Computed values

| Formula | Symmetry | System | Method | Result |
|---|---|---|---|---|
| rhombohedral IGZO | R3m | -4.5% [0001] uniaxial strain | LDA | atomic volume 11 Å³ per atom |
| tetragonal tungsten triselenide | P-421m | +1.6% biaxial strain in (001), no Poisson relaxation | HSE | calculated minimum direct band gap 1.118 eV |
| tetragonal HgMgI4 | P-4m2 | biaxially strained by -1.5% in the (001) plane | PBE+D3(BJ) | lattice parameter along the a axis 4.289 Å; cell length c 12.85 Å; ρ_calc 5.145 g/cm³; nearest-neighbor distance averaged over all atoms 2.783 Å; shortest I–X distance (X in the first shell) 2.738 Å; longest I bond length in the first coordination shell 2.828 Å |
| cubic yttrium monoselenide | Fm-3m | constrained to the YS lattice | GGA-PBE | nearest-neighbor distance averaged over all atoms 2.764 Å; mean distance between the selenium site and the 6 closest atoms 2.764 Å |